First-principles data

| Crystal | Symmetry | Theory | Remark | Computed energy gap [eV] | lab value |
|---|---|---|---|---|---|
| Zn2GeO4 | P4122 | DFT-HSE06 | - | 3.74 | Zn2GeO4 (R-3): band gap 4.68 eV |
| RbIr4GaAl2Ge | P4/nmm | DFT-HSE06 | - | 0.00 | - |
| magnesium titanium vanadium oxide Mg15TiV4O20 | P21/m | r2SCAN+U | - | 1.68 | - |
| magnesium zinc chromium nitride MgZn2CrN4 | I-42m | DFT-r2SCAN | - | 0.90 | - |
| magnesium beryllium telluride MgBeTe2 | I-42d | DFT-HSE06 | - | 2.85 | - |
| AlSiO2(AsO4) | P212121 | DFT-HSE06 | - | 6.46 | - |
| MnF2 | Fm-3m | DFT-HSE06 | - | 5.31 | MnF2 (rutile, P42/mnm): band gap 9.0 eV |
| SrCu2GeSe4 | I-42m | r2SCANh | - | 1.24 | - |
| barium phosphide BaP10 | Cmc21 | DFT-HSE06 | - | 1.94 | - |
| Ba3Sc2O6 | R-3c | DFT-HSE06 | - | 4.80 | - |
| Ca5Ge3H | I4/mcm | DFT-r2SCAN | - | 0.00 | - |
| potassium manganese selenide KMnSe2 | I-4m2 | DFT-r2SCAN | - | 0.00 | - |
| SrAcAlTiO6 | P4/nmm | DFT-HSE06 | - | 4.65 | - |
| Os-Ta-Al compound Os2TaAl | Fm-3m | DFT-HSE06 | - | 0.22 | - |
| NaMgScGe2Se6 | P312 | DFT-HSE06 | - | 2.41 | - |
| indium niobium molybdenum oxide InNbMoO7 | P21/m | DD-r2SCANH with spin-orbit coupling | - | 3.04 | - |
| manganese rhodium zinc antimonide MnRh2ZnSb | P4/nmm | DFT-PBEsol | - | 0.00 | - |
| K2(HCO3)F·H2O | P21/m | DFT-HSE06 | - | 6.95 | - |
| Ba4Mn3Cr(SO4)8 | C2 | r2SCAN+U | - | 1.98 | - |
| ZnAl2As2Te | Cc | DFT-HSE06 | - | 2.24 | - |
| NaInGe2O6 | C2/c | DFT-HSE06 | - | 4.40 | - |
| magnesium hafnium tin selenide Mg2HfSn2Se8 | P43 | DFT-HSE06 | - | 1.50 | - |
| MgSi2O5 | Pbcn | PBE0 | - | 7.18 | - |
| Ba2Sr2HfZr3O12 | P21 | DFT-HSE06 | - | 5.05 | - |
| Ta3VSb12O32 | P1 | DFT-HSE06 | - | 2.52 | - |
| thallium tantalum selenide Tl3TaSe4 | I-43m | DFT-HSE06 | - | 2.91 | - |
| 2H-MoSe2 | - | DFT-HSE06 | - | 1.61 | band gap 1.06 eV (single crystal, indirect, photocurrent spectroscopy) |
| Pr2SeS2 | Pnma | DFT-HSE06 | 4f levels left out | 1.23 | - |
| tantalum nickel telluride TaNi2Te2 | Pnma | r2SCAN+rVV10 | - | 0.00 | - |
| Mn23V2O50 | C2/m | r2SCAN+U+rVV10 | - | 1.07 | - |
| H-type La2Si2O7 | - | DFT-HSE06 | - | 6.58 | - |
| RbLiO2 | P21/m | DFT-r2SCAN | - | 3.18 | - |